Computed values

Q: What does transition-state theory on r2SCAN+rVV10 give for the reaction [C8H10N]* + Ru(EtCp)2 → EtCp* + [C8H10N]Ru(EtCp)* (Ru(EtCp)2 = bis(ethylcyclopentadienyl)ruthenium) at a full inhibitor layer of N,N-dimethylaniline (bound by PhNMe2 → C8H10N* + ½ H2; 2.2 per nm²), less one molecule per cell, on TiN (100), bare (cell footprint 1.78 nm², gas pressure set to 10 Pa) (remark: not checked against measurements; from a constrained structure, not a true saddle; its electronic state is in doubt; with estimated vibrations)?
A: The log10 of the prefactor of the reaction from the adsorbed state in s⁻¹ at 250 °C is 13.5 and the log10 of the rate constant from the adsorbed state in s⁻¹ at 250 °C is -40.0.